Computed values

At the Boltzmann equation in the hybrid HSE06 level, GaCrVO4Cl (P-1) shows a HSE06 BTE fraction of phonon thermal conductivity arising from intermode tunneling at 300 K of 1.19 % and a mode-averaged phonon linewidth normalized by frequency at 300 K with the HSE06 hybrid functional of 0.8 %.
At the Boltzmann equation in the hybrid HSE06 level, Al6Ge5 (R-3c) shows a HSE06 BTE fraction of phonon thermal conductivity arising from intermode tunneling at 300 K of 4.33 %, a lattice thermal conductivity anisotropy ratio κ<sub>max</sub>/κ<sub>min</sub> at 300 K (BTE, HSE06) of 1.16, a min. principal κ<sub>L</sub> (300 K, BTE, HSE06) of 6.07 W/m·K, a mode-averaged phonon linewidth normalized by frequency at 300 K with the HSE06 hybrid functional of 2.0 % and an average lattice thermal conductivity at 300 K from the Boltzmann transport equation (HSE06) of 6.39 W/m·K.
At the Boltzmann equation in the hybrid HSE06 level, AlF<sub>2</sub>O<sub>6</sub>V<sub>3</sub> (Pmma, no. 51) (temperature: 300) shows a HSE06 BTE fraction of phonon thermal conductivity arising from intermode tunneling at 300 K of 3.21 %.
According to Boltzmann equation in the hybrid HSE06, CuO<sub>2</sub>Rh (P6<sub>3</sub>/mmc, no. 194) has a HSE06 BTE fraction of phonon thermal conductivity arising from intermode tunneling at 300 K of 1.29 %, a lattice thermal conductivity anisotropy ratio κ<sub>max</sub>/κ<sub>min</sub> at 300 K (BTE, HSE06) of 1.22, a min. principal κ<sub>L</sub> (300 K, BTE, HSE06) of 90.00 W/m·K, an average fractional linewidth Γ/ω at T = 300 K from the HSE06 phonon BTE of 0.37 % and a directionally averaged HSE06 κ<sub>L</sub> at 300 K of 103.4 W/m·K.
According to Boltzmann equation in the hybrid HSE06, O<sub>6</sub>Pt<sub>2</sub>Ti (P2<sub>1</sub>2<sub>1</sub>2, no. 18) has a HSE06 BTE fraction of phonon thermal conductivity arising from intermode tunneling at 300 K of 5.12 %, a lattice thermal conductivity anisotropy ratio κ<sub>max</sub>/κ<sub>min</sub> at 300 K (BTE, HSE06) of 1.20, a min. principal κ<sub>L</sub> (300 K, BTE, HSE06) of 9.05 W/m·K, an average fractional linewidth Γ/ω at T = 300 K from the HSE06 phonon BTE of 1.78 % and a directionally averaged HSE06 κ<sub>L</sub> at 300 K of 9.8 W/m·K.
At the Boltzmann equation in the hybrid HSE06 level, tetragonal lanthanum orthovanadate (I4<sub>1</sub>/amd, no. 141) shows a HSE06 BTE fraction of phonon thermal conductivity arising from intermode tunneling at 300 K of 4.00 %, a lattice thermal conductivity anisotropy ratio κ<sub>max</sub>/κ<sub>min</sub> at 300 K (BTE, HSE06) of 1.52, a min. principal κ<sub>L</sub> (300 K, BTE, HSE06) of 6.68 W/m·K, a mode-averaged phonon linewidth normalized by frequency at 300 K with the HSE06 hybrid functional of 1.7 % and a directionally averaged HSE06 κ<sub>L</sub> at 300 K of 7.83 W/m·K.
At the Boltzmann equation in the hybrid HSE06 level, MgNi3O4 (P4/mmm) shows a HSE06 BTE fraction of phonon thermal conductivity arising from intermode tunneling at 300 K of 1.28 % and an average fractional linewidth Γ/ω at T = 300 K from the HSE06 phonon BTE of 1.34 %.
At the Boltzmann equation in the hybrid HSE06 level, Hf<sub>3</sub>O<sub>8</sub>Sr<sub>2</sub> (C2/m, no. 12) shows a HSE06 BTE fraction of phonon thermal conductivity arising from intermode tunneling at 300 K of 3.73 %, a lattice thermal conductivity anisotropy ratio κ<sub>max</sub>/κ<sub>min</sub> at 300 K (BTE, HSE06) of 1.68, a min. principal κ<sub>L</sub> (300 K, BTE, HSE06) of 5.03 W/m·K, a mode-averaged phonon linewidth normalized by frequency at 300 K with the HSE06 hybrid functional of 1.9 % and an average lattice thermal conductivity at 300 K from the Boltzmann transport equation (HSE06) of 6.92 W/m·K.
At the Boltzmann equation in the hybrid HSE06 level, CuGeIr<sub>3</sub>NaSb<sub>2</sub>SnTa<sub>3</sub> (R3m, no. 160) shows a HSE06 BTE fraction of phonon thermal conductivity arising from intermode tunneling at 300 K of 10.44 % and a mode-averaged phonon linewidth normalized by frequency at 300 K with the HSE06 hybrid functional of 2.6 %.
At the Boltzmann equation in the hybrid HSE06 level, Ga<sub>2</sub>Ge<sub>2</sub>Ir<sub>2</sub>RuZn (Pnna, no. 52) shows a HSE06 BTE fraction of phonon thermal conductivity arising from intermode tunneling at 300 K of 20.59 %, a mode-averaged phonon linewidth normalized by frequency at 300 K with the HSE06 hybrid functional of 2.5 % and a directionally averaged HSE06 κ<sub>L</sub> at 300 K of 1.95 W/m·K.
At the Boltzmann equation in the hybrid HSE06 level, HfGeO4 (I41/a) shows a HSE06 BTE fraction of phonon thermal conductivity arising from intermode tunneling at 300 K of 3.01 %, a lattice thermal conductivity anisotropy ratio κ<sub>max</sub>/κ<sub>min</sub> at 300 K (BTE, HSE06) of 1.43, a min. principal κ<sub>L</sub> (300 K, BTE, HSE06) of 9.59 W/m·K, an average fractional linewidth Γ/ω at T = 300 K from the HSE06 phonon BTE of 1.09 % and a directionally averaged HSE06 κ<sub>L</sub> at 300 K of 12.4 W/m·K.
According to Boltzmann equation in the hybrid HSE06, AlAs<sub>4</sub>GaHgSi (P-42<sub>1</sub>m, no. 113) has a HSE06 BTE fraction of phonon thermal conductivity arising from intermode tunneling at 300 K of 1.46 %, an average fractional linewidth Γ/ω at T = 300 K from the HSE06 phonon BTE of 0.81 %, an average lattice thermal conductivity at 300 K from the Boltzmann transport equation (HSE06) of 7.56 W/m·K and an isotropically averaged κ<sub>ph</sub> for 50 nm grains at 300 K at the HSE06 level of 2.7 W/m·K.
At the Boltzmann equation in the hybrid HSE06 level, Ga3AlP4 (P-43m) shows a HSE06 BTE fraction of phonon thermal conductivity arising from intermode tunneling at 300 K of 0.34 %, a lattice thermal conductivity anisotropy ratio κ<sub>max</sub>/κ<sub>min</sub> at 300 K (BTE, HSE06) of 1.00, a phonon thermal conductivity κ<sub>ph</sub> at 300 K in the direction of poorest heat conduction, calculated with HSE06 of 62.0 W/m·K, an average fractional linewidth Γ/ω at T = 300 K from the HSE06 phonon BTE of 0.56 % and an average lattice thermal conductivity at 300 K from the Boltzmann transport equation (HSE06) of 62.15 W/m·K.